First-principles data

[PBEsol on r2SCAN geometries] Ru (Fm-3m), Y on Ru's site at the coherent twin boundary on (111) (remark: not checked against measurements; the reference site may not be converged): segregation energy (on the site nearest the fault plane, negative if bound) = 0.481 eV, segregation energy (on the lowest site near the fault, negative if bound) = -0.136 eV
[r2SCAN] ZnO (P63mc), Te on O's site at the inversion domain boundary of the type IDB* on (10-10), charge 0 (remark: not checked against measurements): segregation energy (on the site nearest the fault plane, negative if bound) = 0.056 eV, segregation energy (on the lowest site near the fault, negative if bound) = -0.021 eV
[r2SCAN] Cu (Fm-3m), Pd on Cu's site at the top of the slip by 1/6[11-2] on (111) (remark: not checked against measurements): segregation energy (on the site nearest the fault plane, negative if bound) = -0.034 eV, change in the fault energy per 1% of sites (estimated for a dilute random solution) = -1.3 mJ/m²
[PBEsol on r2SCAN geometries] silver (Fm-3m), substitutional Mo on the Ag site at the (111) intrinsic stacking fault (remark: not checked against measurements; this method finds another magnetic state): segregation energy (on the site nearest the fault plane, negative if bound) = 0.061 eV, segregation energy (on the lowest site near the fault, negative if bound) = 0.004 eV
[PBEsol on r2SCAN geometries] aluminum (Fm-3m), substitutional Ga on the Al site at the (111) intrinsic stacking fault (remark: not checked against measurements): segregation energy (on the site nearest the fault plane, negative if bound) = -0.031 eV
[rev-vdW-DF2] one chlorine atom incorporated on the silicon sublattice of CoSi at 3.0 Å below the Co/Si-terminated (100) face (remark: this method missed its lab check on pure metals; reference state: run without spin, though it may be magnetic): segregation energy (from the like site 4.4 Å deep, negative if this site is favored) = -0.35 eV
[PBEsol on r2SCAN geometries] platinum (Fm-3m), substitutional In on the Pt site at the (111) intrinsic stacking fault (remark: not checked against measurements): segregation energy (on the site nearest the fault plane, negative if bound) = -0.133 eV
[HSE06 on r2SCAN geometries (VASP)] GaAs (F-43m), As vacancy at the antiphase boundary on (110), after sliding sideways from the ideal structure, charge +1 (remark: not checked against measurements; the reference site may not be converged): segregation energy (on the site nearest the fault plane, negative if bound) = -0.978 eV
[HSE06 on r2SCAN geometries] gallium nitride (P63mc), N-site As at an IDB* on the (10-10) plane, charge 0 (remark: not checked against measurements): segregation energy (on the site nearest the fault plane, negative if bound) = 0.206 eV, segregation energy (on the lowest site near the fault, negative if bound) = -0.025 eV
[PBEsol on r2SCAN geometries] indium phosphide (F-43m), substitutional Mg on the In sublattice at an anti-phase boundary on (110), after sliding sideways from the ideal structure, charge -1 (remark: not checked against measurements; the reference site may not be converged): segregation energy (on the site nearest the fault plane, negative if bound) = 0.415 eV, segregation energy (on the lowest site near the fault, negative if bound) = -0.067 eV
[r2SCAN] boron nitride (F-43m), substitutional As on the B site at the (111) intrinsic stacking fault, charge 0 (remark: not checked against measurements; a lower structure may be missing): segregation energy (on the site nearest the fault plane, negative if bound) = -0.203 eV, change in the fault energy per 1% of sites (estimated for a dilute random solution) = 4.3 mJ/m²
[RPBE on rescaled rev-vdW-DF2 geometries] Ni-terminated δ-Ni2Si(100) with Ru substituted for one Si atom 3.1 Å below the surface, axes b < a < c (remark: the same calculation in rev-vdW-DF2 missed its lab check on pure metals; a whole plane shifted sideways, so it may depend on the slab's size; reference state: metastable, as a structure with a displaced host atom lies lower): segregation energy (from the like site 3.5 Å deep, negative if this site is favored) = -0.18 eV
[r2SCAN] gallium antimonide (F-43m), O substituting for Sb at the (111) coherent twin boundary, a rotation twin, charge +1 (remark: not checked against measurements): segregation energy (on the site nearest the fault plane, negative if bound, from the side of the polar fault on which the guest's energy is lower) = -0.058 eV
[PBEsol on r2SCAN geometries] iridium (Fm-3m), C interstitial at the (111) intrinsic stacking fault (remark: not checked against measurements): segregation energy (on the lowest site in the fault, negative if bound) = 0.158 eV, segregation energy (on the lowest site near the fault, negative if bound) = 0.013 eV
[RPBE on r2SCAN geometries] rhodium (Fm-3m), substitutional Os on the Rh site at the (111) intrinsic stacking fault (remark: not checked against measurements): segregation energy (on the site nearest the fault plane, negative if bound) = -0.054 eV
[PBEsol on r2SCAN geometries] aluminum nitride (P63mc), Al-site Zr at an IDB* on the (10-10) plane, charge +1 (remark: not checked against measurements): segregation energy (on the site nearest the fault plane, negative if bound) = -0.029 eV, segregation energy (on the lowest site near the fault, negative if bound) = -0.033 eV
[PBEsol on r2SCAN geometries] Mo (Im-3m), La on Mo's site at the top of the slip by 1/2[11-1] on (112) (remark: not checked against measurements): segregation energy (on the site nearest the fault plane, negative if bound) = -1.375 eV
[PBEsol on r2SCAN geometries] indium arsenide (F-43m), Si substituting for In at the (111) coherent twin boundary, a rotation twin, charge +1 (remark: not checked against measurements): segregation energy (on the site nearest the fault plane, negative if bound, from the side of the polar fault on which the guest's energy is lower) = 0.024 eV, segregation energy (on the lowest site near the fault, negative if bound, from the side of the polar fault on which the guest's energy is lower) = -0.016 eV
[PBEsol on rescaled r2SCAN geometries (VASP)] SiC (P63mc), Zr on Si's site at the quadruple Shockley stacking fault (4,4) on (0001), 4H polytype, Zhdanov numbers counted towards the Si face, charge 0 (remark: not checked against measurements): segregation energy (on the site nearest the fault plane, negative if bound, from the bulk's cubic site) = 0.220 eV, segregation energy (on the lowest site near the fault, negative if bound, from the bulk's cubic site) = 0.011 eV
[RPBE on rescaled r2SCAN geometries (VASP)] gold (Fm-3m), substitutional Pd on the Au site at the (111) intrinsic stacking fault (remark: not checked against measurements): segregation energy (on the site nearest the fault plane, negative if bound) = 0.048 eV, segregation energy (on the lowest site near the fault, negative if bound) = 0.004 eV
[RPBE on r2SCAN geometries] titanium nitride (Fm-3m), zirconium on the titanium sublattice at the γus configuration for (110) slip by 1/2[1-10] (remark: not checked against measurements): segregation energy (on the site nearest the fault plane, negative if bound) = 0.059 eV, segregation energy (on the lowest site near the fault, negative if bound) = 0.002 eV
[r2SCAN+rVV10 on rescaled rev-vdW-DF2 geometries] one Al atom replacing one Sc atom 2.6 Å under the Sc-terminated (010) face of ScSi, axes c < a < b (remark: the same calculation in rev-vdW-DF2 missed its lab check on pure metals; reference state: run without spin, though it may be magnetic): segregation energy (from the like site 4.8 Å deep, negative if this site is favored) = 0.05 eV
[PBEsol on rescaled r2SCAN geometries (VASP)] silicon (Fd-3m), Si-site As at the (111) ESF, charge +1 (remark: not checked against measurements): segregation energy (on the site nearest the fault plane, negative if bound) = 0.020 eV, segregation energy (on the lowest site near the fault, negative if bound) = -0.020 eV
[PBEsol on r2SCAN geometries] niobium (Im-3m), gallium on the niobium sublattice at the γus configuration for (110) slip by 1/2[1-11] (remark: not checked against measurements): segregation energy (on the site nearest the fault plane, negative if bound) = -0.043 eV